A (112̄0)-oriented surface of CaScCu₂Ga₂ [P3̄m1, #164] (4.3 Å thin film) was studied in r²SCAN, where its average nearest-neighbour interatomic distance equals 2.578 angstrom, its distance between the top and bottom atomic planes of the slab equals 2.255 angstrom and its minimum atomic pair distance r_min equals 2.441 angstrom. A (100)-oriented surface of Cs₄RuO₄ [I4/m, #87] (4.3 Å thin film) was studied in HSE (remark: not the ground state), where its average nearest-neighbour interatomic distance equals 2.350 angstrom, its distance between the top and bottom atomic planes of the slab equals 3.802 angstrom and its minimum atomic pair distance r_min equals 1.871 angstrom. The (11-20) surface of Cd4ZnS4Te [R3m] (8.3 Å film) was studied in HSE, where its average nearest-neighbour interatomic distance equals 2.463 angstrom, its distance between the top and bottom atomic planes of the slab equals 7.703 angstrom and its minimum atomic pair distance r_min equals 2.269 angstrom. Within GGA-PBEsol, a (110)-oriented surface of Ti₂CrCo [Fm3̄m, #225] (4.2 Å thin film) is found to have an average nearest-neighbour interatomic distance of 2.403 angstrom, a distance between the top and bottom atomic planes of the slab of 2.203 angstrom and a minimum atomic pair distance r_min of 2.362 angstrom. A (110) film of AuZn2Ga (about 7 Å thick, with Hf for the outermost Au) was studied in GGA-PBEsol, where its average nearest-neighbour interatomic distance equals 2.567 angstrom, its thickness between the outermost atoms equals 5.100 angstrom and its shortest interatomic distance between a substituted site and the remainder of the film equals 2.605 angstrom. Within r²SCAN, the (11-20) surface of ZrInSeS [R3m] (3.6 Å film) is found to have an average nearest-neighbour interatomic distance of 2.652 angstrom, a distance between the top and bottom atomic planes of the slab of 2.774 angstrom and a minimum atomic pair distance r_min of 2.455 angstrom. Within r²SCAN, a (110)-oriented surface of Ca₅Mg₄Y [P4/mmm, #123] (5.5 Å thin film) is found to have an average nearest-neighbour interatomic distance of 3.316 angstrom, a distance between the top and bottom atomic planes of the slab of 4.533 angstrom and a minimum atomic pair distance r_min of 3.280 angstrom. Within r²SCAN, the (100) surface of SrPd2Si2 [I4/mmm] (8.5 Å film) is found to have an average nearest-neighbour interatomic distance of 2.568 angstrom, a distance between the top and bottom atomic planes of the slab of 6.676 angstrom and a minimum atomic pair distance r_min of 2.388 angstrom. A (110)-oriented surface of YCuP [I4₁md, #109] (6.9 Å thin film) was studied in r²SCAN, where its average nearest-neighbour interatomic distance equals 2.456 angstrom, its distance between the top and bottom atomic planes of the slab equals 5.612 angstrom and its minimum atomic pair distance r_min equals 2.243 angstrom. A (112̄0)-oriented surface of RhCo₃Ni₂ [P3m1, #156] (7.6 Å thin film) was studied in GGA-PBEsol, where its average nearest-neighbour interatomic distance equals 2.386 angstrom, its distance between the top and bottom atomic planes of the slab equals 6.565 angstrom and its minimum atomic pair distance r_min equals 2.336 angstrom. The (10-10) surface of NbV2 [P63/mmc] (8.7 Å film) was studied in r²SCAN, where its average nearest-neighbour interatomic distance equals 2.582 angstrom, its distance between the top and bottom atomic planes of the slab equals 7.326 angstrom and its minimum atomic pair distance r_min equals 2.319 angstrom. A (101̄0)-oriented surface of CoV [P6₃/mmc, #194] (8.1 Å thin film) was studied in GGA-PBEsol, where its average nearest-neighbour interatomic distance equals 2.355 angstrom, its distance between the top and bottom atomic planes of the slab equals 6.934 angstrom and its minimum atomic pair distance r_min equals 2.183 angstrom. Within r²SCAN, the (100) surface of SrAuP [I-4m2] (8.6 Å film) is found to have an average nearest-neighbour interatomic distance of 2.606 angstrom, a distance between the top and bottom atomic planes of the slab of 6.751 angstrom and a minimum atomic pair distance r_min of 2.198 angstrom. Within r²SCAN, a (110)-oriented surface of Pd₂Au₃CuSn₆ [C2/m, #12] (8.2 Å thin film) is found to have an average nearest-neighbour interatomic distance of 2.683 angstrom, a distance between the top and bottom atomic planes of the slab of 7.293 angstrom and a minimum atomic pair distance r_min of 2.614 angstrom. A (010)-oriented surface of vanadyl molybdate (VMoO₅) [Cm, #8] (9.3 Å thin film) was studied in r²SCAN, where its average nearest-neighbour interatomic distance equals 1.744 angstrom, its distance between the top and bottom atomic planes of the slab equals 9.136 angstrom and its minimum atomic pair distance r_min equals 1.608 angstrom. A (110)-oriented surface of CaYS₂ [P4/mmm, #123] (5.5 Å thin film) was studied in r²SCAN, where its average nearest-neighbour interatomic distance equals 2.756 angstrom, its distance between the top and bottom atomic planes of the slab equals 3.043 angstrom and its minimum atomic pair distance r_min equals 2.716 angstrom. A (010)-oriented surface of rubidium tin trichloride (RbSnCl₃) [Amm2, #38] (11.4 Å thin film) was studied in GGA-PBEsol, where its average nearest-neighbour interatomic distance equals 2.760 angstrom, its distance between the top and bottom atomic planes of the slab equals 9.855 angstrom and its minimum atomic pair distance r_min equals 2.526 angstrom. Within r²SCAN, the (10-11) surface of Ti7Cr6 [R-3m] (8.2 Å film) is found to have an average nearest-neighbour interatomic distance of 2.434 angstrom, a distance between the top and bottom atomic planes of the slab of 7.535 angstrom and a minimum atomic pair distance r_min of 1.948 angstrom. The (10-10) surface of Hf5In [P-62m] (14.1 Å film) was studied in r²SCAN, where its average nearest-neighbour interatomic distance equals 3.036 angstrom, its distance between the top and bottom atomic planes of the slab equals 12.37 angstrom and its minimum atomic pair distance r_min equals 2.961 angstrom. Within r2SCAN+D3(BJ), a 2D slab of SnAsSe₃ [R3m, #160] (2 ML) is found to have an average nearest-neighbour interatomic distance of 2.702 angstrom, a thickness between the outermost atoms of 16.08 angstrom and an average interlayer spacing of 9.481 angstrom. Within r²SCAN, a (110)-oriented surface of Y₂Cu₂Ga [Cmmm, #65] (7.7 Å thin film) is found to have an average nearest-neighbour interatomic distance of 2.641 angstrom, a distance between the top and bottom atomic planes of the slab of 6.343 angstrom and a minimum atomic pair distance r_min of 2.455 angstrom. Within GGA-PBEsol, a (110)-oriented surface of Mn₈Co [I4/mmm, #139] (10.4 Å thin film) (remark: doubtful) is found to have an average nearest-neighbour interatomic distance of 2.380 angstrom, a distance between the top and bottom atomic planes of the slab of 8.709 angstrom and a minimum atomic pair distance r_min of 2.365 angstrom. Within r²SCAN, a (001)-oriented surface of SrIrO₄ [C2/c, #15] (5.1 Å thin film) is found to have an average nearest-neighbour interatomic distance of 1.943 angstrom, a distance between the top and bottom atomic planes of the slab of 4.499 angstrom and a minimum atomic pair distance r_min of 1.778 angstrom. Within r²SCAN, a (010)-oriented surface of Ag₄Al₅ [P1̄, #2] (8.5 Å thin film) is found to have an average nearest-neighbour interatomic distance of 2.695 angstrom, a distance between the top and bottom atomic planes of the slab of 7.570 angstrom and a minimum atomic pair distance r_min of 2.659 angstrom.